First-principles data

Mo2SSe3, two-dimensional crystal
functional: r2SCAN meta-GGA
remark: doubtful
ionisation energy: 5.51 eV

WMoS4, two-dimensional crystal
functional: DFT-LDA
ionisation energy: 6.08 eV

Hf2Ti2S4TeSe3, two-dimensional crystal, uniaxially strained by +1.5% along a shortest lattice vector
functional: rSCAN
remark: doubtful
ionisation energy: 5.77 eV

Hf3SeS5, two-dimensional crystal
functional: DFT (PBEsol)
ionisation energy: 6.12 eV

BSb, sheet, -1% biaxial strain in its plane
functional: HSE06@PBE
ionisation energy: 4.52 eV

gallium telluride, two-dimensional crystal, uniaxial strain ε_yy = +2%, y in-plane and ⊥ shortest lattice vector
functional: HSE06 hybrid DFT
ionisation energy: 5.70 eV

MoSeTe, sheet
functional: RPBE
remark: doubtful
ionisation energy: 4.69 eV

W3S4Se2, two-dimensional crystal, +3% uniaxial strain along the shortest lattice vector, other dimensions fixed
functional: DFT (PBEsol)
remark: doubtful
ionisation energy: 5.31 eV

zirconium disulfide, two-dimensional crystal, lattice parameters set to SnS2 values
functional: DFT-LDA
ionisation energy: 6.51 eV

Sc2In2SeTe5, two-dimensional crystal
functional: DFT (PBEsol)
remark: doubtful
ionisation energy: 5.49 eV

germanium monosulfide, two-dimensional crystal, lattice parameters set to GeSe values
functional: DFT-LDA
ionisation energy: 5.26 eV

WMoTe4, two-dimensional crystal
functional: DFT (PBEsol)
ionisation energy: 4.82 eV

CoCrCl6, sheet, +4% uniaxial strain along a shortest lattice vector
functional: DFT (PBEsol)
ionisation energy: 6.44 eV

HfZrS4, sheet, +3% biaxial strain in its plane
functional: DFT (PBE)
ionisation energy: 6.82 eV

WMoSe4, sheet, +0.8% biaxial strain in its plane
functional: optB86b-vdW
ionisation energy: 5.45 eV

SnGeSb4Te8, sheet
functional: r2SCAN meta-GGA
remark: doubtful
ionisation energy: 5.24 eV